DFT results

r2SCAN+rVV10 predicts that Ru(EtCp)2 adsorbed on a free monolayer of h-BN (coverage 0.74 per nm², intact) has a net Bader charge on the adsorbate of -0.01 e and a vacuum level shift on adsorption of 0.03 eV.
r2SCAN+rVV10 gives SiH4 adsorbed on hydroxylated rutile SnO2(110), with 4.7 terminal OH and 4.7 bridging OH per nm² (coverage 0.78 per nm², intact) a net Bader charge on the adsorbate of 0.01 e and a vacuum level shift on adsorption of 0.06 eV.
rev-vdW-DF2 predicts that CH2CHC(O)CHCCC(ads) on Ir(211) has a net Bader charge on the adsorbate of -0.95 e, a work function change on adsorption (one adsorbate per 1.09 nm²) of -0.57 eV and a highest harmonic wavenumber of the adsorbate of 3126 cm-1.
rev-vdW-DF2 gives cyclo[CH2CH2CHCHCH]* on Si-terminated TaSi2(10-12) a net Bader charge on the adsorbate of -1.31 e, a work function change on adsorption (one adsorbate per 1.53 nm²) of -0.54 eV and a highest harmonic wavenumber of the adsorbate of 3000 cm-1.
r2SCAN+rVV10 gives GaMe3 adsorbed on GaN(0001), with NH2 on three in four of the top Ga atoms and NH3 on the rest (coverage 0.95 per nm², intact) (remark: the slab has an unscreened polarization field) a net Bader charge on the adsorbate of -0.10 e and a vacuum level shift on adsorption of 0.74 eV.
rev-vdW-DF2 gives Ru(C2H5)Cp(CO)2 adsorbed on Ru(10-15) precovered with 5.9 O per nm² (1.69 nm² cell) (remark: the layer rearranges into a higher form than its reference, and a lower one may exist; the search may have missed a lower arrangement of the layer) a net Bader charge on the adsorbate of -0.81 e, a work function change on adsorption of -0.44 eV and a highest harmonic wavenumber of the adsorbate of 3143 cm-1.
r2SCAN+rVV10 predicts that atomic O adsorbed on amorphous Si3N4 with 4.3 F and 4.3 NH per nm² (coverage 0.86 per nm²) (remark: one small patch, and a learned potential made the glass; the surface is metastable, as it has a lower form; a bond of the surface opens) has a net Bader charge on the adsorbate of -1.69 e, a vacuum level shift on adsorption of 0.20 eV and a magnitude of the adsorbate's Hirshfeld spin moment of 0.00 μB.
rev-vdW-DF2 predicts that CH3C(CH2)CH2 adsorbed on Si-terminated tetragonal WSi2(112) has a net Bader charge on the adsorbate of -1.62 e, a work function change on adsorption (one adsorbate per 1.24 nm²) of -0.41 eV and a highest harmonic wavenumber of the adsorbate of 3001 cm-1.